First-principles data

Q: What does DD-PBE0 give for oxygen interstitial in a-Ga2O3 (at a site where it rests at charge 0 as a peroxide ion, with O bonded to Ga at 1.93 Å, Ga at 1.95 Å, and O bonded to Ga at 1.93 Å, Fermi level at the conduction band minimum, against ½O2) (remark: a learned potential made the glass; not checked against measurements, and a related check on crystals missed; a single hole may be bound too weakly; one site in one model; includes a lasting rearrangement of the glass)?
A: The formation energy (charge -1) is -0.81 eV.

Task: estimate the RPBE//rev-vdW-DF2 result for further O atom added to Rh(211) with an existing O coverage of 7.9 atoms nm⁻² (1.78 nm² cell) (remark: the same calculation in rev-vdW-DF2 missed its lab check on clean surfaces; the layer rearranges into a higher form than its reference, and a lower one may exist).
Answer: formation energy (against H2O(g) and H2(g)) 1.42 eV

Q: What does rev-vdW-DF2 give for SiH2I adsorbed on (100)-oriented, Co/Si-terminated CoSi after prior adsorption of 5.1 I atoms per nm² (1.17 nm² cell) (remark: this method missed its lab check on clean surfaces; the search may have missed a lower arrangement of the layer)?
A: The formation energy (against SiH4(g), HI(g) and H2(g)) is -0.66 eV and the change in adsorption energy from the clean surface (positive if weaker) is 2.07 eV.

Q: What does r2SCAN give for interstitial oxygen near the interface between amorphous Al2O3 and the underlying amorphous In3GaZn2O8 (2.2 Å into the amorphous Al2O3 from interface 1, bonded to 1 Al + 1 In + 1 O at charge +2, bonded to 2 Al + 1 In at charge -2, Fermi level at the VBM of amorphous In3GaZn2O8, against O2 molecules) (remark: one site in one model; not converged with the cell's size; not checked against measurements)?
A: The formation energy (charge -1) is 1.96 eV.